RbLuN4H8 [No. 15] by r²SCAN => mean atoms-in-molecules (AIM) basin volume for Rb 27.9 Å^3, mean atoms-in-molecules (AIM) basin volume for Lu 12.8 Å^3, mean atoms-in-molecules (AIM) basin volume for N 18.6 Å^3, mean atoms-in-molecules (AIM) basin volume for H 5.3 Å^3
C9H14ClN3O3 [No. 4] by r2SCAN+rVV10 => mean atoms-in-molecules (AIM) basin volume for C 7.5 Å^3, mean atoms-in-molecules (AIM) basin volume for H 5.2 Å^3, mean atoms-in-molecules (AIM) basin volume for O 15.3 Å^3, mean atoms-in-molecules (AIM) basin volume for N 12.8 Å^3, mean atoms-in-molecules (AIM) basin volume for Cl 35.0 Å^3
Y6C2Te3Se [No. 12] by r²SCAN => mean atoms-in-molecules (AIM) basin volume for Y 15.8 Å^3, mean atoms-in-molecules (AIM) basin volume for C 23.2 Å^3, mean atoms-in-molecules (AIM) basin volume for Te 38.1 Å^3, mean atoms-in-molecules (AIM) basin volume for Se 30.8 Å^3
Ti2AmO6 [No. 12] by r²SCAN => mean atoms-in-molecules (AIM) basin volume for Am 15.5 Å^3, mean atoms-in-molecules (AIM) basin volume for Ti 7.0 Å^3, mean atoms-in-molecules (AIM) basin volume for O 13.5 Å^3
FeSr2TlO5 [No. 36] by r2SCAN+U => mean atoms-in-molecules (AIM) basin volume for Tl 15.9 Å^3, mean atoms-in-molecules (AIM) basin volume for Sr 15.9 Å^3, mean atoms-in-molecules (AIM) basin volume for Fe 9.3 Å^3, mean atoms-in-molecules (AIM) basin volume for O 14.2 Å^3
RbAg2BrCl2 [P21/m] by r2SCAN+rVV10 => mean atoms-in-molecules (AIM) basin volume for Rb 28.5 Å^3, mean atoms-in-molecules (AIM) basin volume for Ag 20.1 Å^3, mean atoms-in-molecules (AIM) basin volume for Br 35.0 Å^3, mean atoms-in-molecules (AIM) basin volume for Cl 30.5 Å^3
PdPaP2 [No. 139] by r²SCAN => mean atoms-in-molecules (AIM) basin volume for Pa 18.4 Å^3, mean atoms-in-molecules (AIM) basin volume for Pd 15.6 Å^3, mean atoms-in-molecules (AIM) basin volume for P 18.1 Å^3
Nb5Ge3 [No. 193] by r²SCAN => mean atoms-in-molecules (AIM) basin volume for Nb 15.9 Å^3, mean atoms-in-molecules (AIM) basin volume for Ge 18.6 Å^3